- ZrSSe (P21/m): HSE06+D3 shortest center-to-vertex distance in the Se coordination polyhedron 2.677 Å, first-shell Se bond distance (max.) 2.691 Å
- Sr₆S₅Se (C2/m, No. 12): HSE shortest center-to-vertex distance in the Se coordination polyhedron 3.082 Å, first-shell Se bond distance (max.) 3.087 Å
- YHOSe (P21/m): HSE shortest center-to-vertex distance in the Se coordination polyhedron 2.801 Å, first-shell Se bond distance (max.) 2.935 Å
- ordered InTe₀.₂₅Se₀.₅S₀.₂₅ (Cm, No. 8): r2SCAN+D3(BJ) shortest center-to-vertex distance in the Se coordination polyhedron 2.628 Å, first-shell Se bond distance (max.) 2.674 Å